Simulation summary

Within r²SCAN, Si-doped tetragonal Hf0.5Zr0.5O2 (P42/nmc) with 6.25% of the cation sites substituted (in-plane cell vectors of the polar phase's (001) plane scaled by +1% biaxial strain, own orientation of lowest energy, one special quasi-random Hf15Zr15Si2O64 cell) (remark: not checked against measurements; the tetragonal cell is distorted, and is tetragonal only on average) is found to have an average high-frequency dielectric constant ε∞ of 4.71. Within r2SCAN+rVV10, monoclinic ZrO2, space group P21/c, with Zn on 3.12% and W on 3.12% of cation sites (fully relaxed, single Zr30ZnWO64 SQS) (remark: not checked against measurements) is found to have an average high-frequency dielectric constant ε∞ of 4.96. monoclinic (P21/c) Hf0.5Zr0.5O2 with Al on 12.5% of the cation sites, Ce on 6.25% of the cation sites and compensating vacancies on 3.12% of the O sites (stress-free, one quasi-random Hf13Zr13Al4Ce2O62 cell) was studied in LDA (remark: not checked against measurements), where its average high-frequency dielectric constant ε∞ equals 5.10. Within LDA, Ti-doped tetragonal Hf0.5Zr0.5O2 (P42/nmc) with 6.25% of the cation sites substituted (in-plane cell vectors of the polar phase's (001) plane scaled by -1% biaxial strain, own orientation of lowest energy, one special quasi-random Hf15Zr15Ti2O64 cell) (remark: not checked against measurements) is found to have an average high-frequency dielectric constant ε∞ of 5.49. Mg-doped monoclinic Hf0.5Zr0.5O2 (P21/c) with Mg on 3.12% of cation sites and charge-compensating vacancies on 1.56% of O sites (fully relaxed, single Zr16Hf15MgO63 SQS) was studied in r2SCAN+rVV10 (remark: not checked against measurements), where its average high-frequency dielectric constant ε∞ equals 4.66. polar orthorhombic Hf0.5Zr0.5O2 (space group Pca2_1) with 6.25% of the cations replaced by Lu and 6.25% by Ta (fully relaxed, single Hf14Zr14Lu2Ta2O64 SQS) was studied in r2SCAN+rVV10 (remark: not checked against measurements), where its average high-frequency dielectric constant ε∞ equals 4.91. Within r2SCAN+rVV10, Co-substituted polar orthorhombic ZrO2 with Co on 6.25% of cation sites and 3.12% of the O sites vacant to compensate it (fully relaxed, single Zr30Co2O62 SQS) (remark: not checked against measurements) is found to have an average high-frequency dielectric constant ε∞ of 5.01. tetragonal (P42/nmc) HfO2 with Ce on 6.25% of the cation sites (clamped to the polar phase's (111) plane at -2% biaxial strain, in its own lowest orientation, one quasi-random Hf30Ce2O64 cell) was studied in PBEsol (remark: not checked against measurements; the tetragonal cell is distorted, and is tetragonal only on average), where its average high-frequency dielectric constant ε∞ equals 5.17. Within r²SCAN, Ge-doped tetragonal Hf0.5Zr0.5O2 (P42/nmc) with 6.25% of the cation sites substituted (in-plane cell vectors of the polar phase's (111) plane scaled by +1% biaxial strain, own orientation of lowest energy, one special quasi-random Hf15Zr15Ge2O64 cell) (remark: not checked against measurements; the tetragonal cell is distorted, and is tetragonal only on average) is found to have an average high-frequency dielectric constant ε∞ of 4.81. tetragonal (P42/nmc) HfO2 with Sc on 18.8% of the cation sites and compensating vacancies on 4.69% of the O sites (stress-free, one quasi-random Hf26Sc6O61 cell) was studied in PBEsol (remark: not checked against measurements; the tetragonal cell is distorted, and is tetragonal only on average; nearer to cubic than to tetragonal), where its average high-frequency dielectric constant ε∞ equals 5.07. Within r²SCAN, monoclinic (P21/c) HfO2 with Gd on 6.25% of the cation sites and Ta on 6.25% of the cation sites (stress-free, one quasi-random Hf28Gd2Ta2O64 cell) (remark: not checked against measurements) is found to have an average high-frequency dielectric constant ε∞ of 4.59. Within LDA, monoclinic (P21/c) HfO2 with Si on 9.38% of the cation sites (stress-free, one quasi-random Hf29Si3O64 cell) (remark: not checked against measurements) is found to have an average high-frequency dielectric constant ε∞ of 4.86.